1. KPuGeS3 [P21/m]: r2SCAN+rVV10 shifted to the HSE06 gap refractive index at 589 nm at 26° to the c axis 2.33, principal refractive index at 589 nm (42° from a) 2.65, refractive index n_b at 589 nm 3.15
2. CoSO4 [Pmn21]: r2SCAN+U shifted to the HSE06 gap index of refraction along a at a wavelength of 589 nm 1.75, refractive index n_b at 589 nm 1.76, refractive index at 589 nm for light polarized along c 1.77